Simulation summary

Al1 B2 Bi1 O6 (10$\bar{1}$7) surface (R$\bar{3}$, rhombohedral); DFT-r2SCAN; surface energy γ: 0.75 J/m2
pseudobrookite cobalt dititanate (100) surface; DFT-PBEsol; surface energy γ: 0.86 J/m2
As3 Sb1 Te6 (10$\bar{3}$) surface (P2$_1$/m, monoclinic); r2SCAN+rVV10; surface energy γ: 0.21 J/m2
SrLaTa2O3N3 (R32), (02-21) surface; DFT-r2SCAN; surface energy γ: 1.39 J/m2
Al1 Cs3 O3 (120) surface (P2$_1$/c, monoclinic); DFT-r2SCAN; surface energy γ: 0.26 J/m2
Mg7 N6 Si1 (110) surface (Ibam, orthorhombic); DFT-r2SCAN; surface energy γ: 1.60 J/m2
Ag1 Sb1 Y1 (331) surface (F$\bar{4}$3m, cubic); r2SCAN+rVV10; surface energy γ: 0.65 J/m2
Ru1 Ti5 (20$\bar{1}$) surface (C2/m, monoclinic); DFT-r2SCAN; surface energy γ: 2.25 J/m2